Simulation summary

MS0 gives AgSn$_2$Se$_3$ (Immm, orthorhombic) (under biaxial strain of +2% in the (001) plane) a DOS within ~0.2 eV of E$_F$ of 0.356 states/eV per atom. vdW-DF3-opt1 predicts that TiW$_3$CN$_3$ (P3m1, trigonal) has a DOS within ~0.2 eV of E$_F$ of 0.441 states/eV per atom. DFT-PBEsol predicts that Zr$_3$Rh (Pm-3n, cubic) has a DOS within ~0.2 eV of E$_F$ of 1.251 states/eV per atom, a C11 of 180.9 GPa, a C12 of 110.2 GPa and a C44 of -14.22 GPa. BLYP predicts that ZrMnIr (Imma, orthorhombic) has a DOS within ~0.2 eV of E$_F$ of 0.995 states/eV per atom and a maximum local spin moment of 2.108 μB. DFT-PBEsol gives Mn2Au4Pd3 (C2/m) (remark: not the ground state) a DOS within ~0.2 eV of E$_F$ of 0.439 states/eV per atom, a spin polarization ratio near the Fermi energy of -35.18 % and a maximum local spin moment of 3.985 μB. TASK predicts that Cs$_2$NaZnF$_6$ (Fm-3m, cubic) (under biaxial strain of +1% in the (111) plane) (remark: doubtful: the average over energy may be far from the value at the Fermi level itself, and can even change the other way) has a DOS within ~0.2 eV of E$_F$ of 0.977 states/eV per atom. DFT (LDA) gives SbB3P3As (Cm) (on the lattice of AlB3P3As) a DOS within ~0.2 eV of E$_F$ of 0.185 states/eV per atom. WC gives Ba6InBiSb (P-6) a DOS within ~0.2 eV of E$_F$ of 0.986 states/eV per atom. DFT (r2SCAN) predicts that Sc$_2$FeAlC (P4/mmm, tetragonal) (external pressure of 6 GPa) has a DOS within ~0.2 eV of E$_F$ of 0.471 states/eV per atom. MS1 predicts that Pb5Ge2Sn3 (Imm2) (-1% biaxial strain in the (010) plane) has a DOS within ~0.2 eV of E$_F$ of 0.198 states/eV per atom. hybrid DFT (HSE06) predicts that RbAgBr3 (I4/m) (+3% uniaxial strain along [100], other dimensions held) has a DOS within ~0.2 eV of E$_F$ of 0.160 states/eV per atom. DFT (r2SCAN) predicts that LaPtPdIn$_2$ (P4/nmm, tetragonal) ([110], [001] shear strain component = +2.25%) (remark: doubtful: it relaxed to a cell whose proportions differ from the given one's by over 8%) has a DOS within ~0.2 eV of E$_F$ of 0.683 states/eV per atom, a ΔE vs. the undeformed cell of -0.505 meV atom⁻¹ and a shear stress component of 0.081 GPa. DFT (r2SCAN) gives Ni3In (Pm-3m) (+3% shear strain between [001] and [110]) a DOS within ~0.2 eV of E$_F$ of 0.692 states/eV per atom, a mean Fermi velocity ⟨v$_F$⟩ of 2.962 10⁵ m/s, a spin polarization ratio near the Fermi energy of -63.90 %, a maximum local spin moment of 0.356 μB, a ΔE vs. the undeformed cell of 4.013 meV atom⁻¹ and a shear stress component of 3.348 GPa. DFT (LDA) gives rock-salt TaC (+1.6% uniaxial deformation along [110], cell otherwise fixed) a DOS within ~0.2 eV of E$_F$ of 0.319 states/eV per atom and a mean Fermi velocity ⟨v$_F$⟩ of 9.375 10⁵ m/s. DFT (LDA) gives PdPt$_2$NiGe$_2$ (P3m1, trigonal) (external pressure of 1.5 GPa) a DOS within ~0.2 eV of E$_F$ of 0.386 states/eV per atom. TM predicts that RuRhFe$_2$P$_4$ (Pm, monoclinic) has a DOS within ~0.2 eV of E$_F$ of 0.345 states/eV per atom, a spin polarization ratio near the Fermi energy of -14.38 % and a maximum local spin moment of 0.382 μB.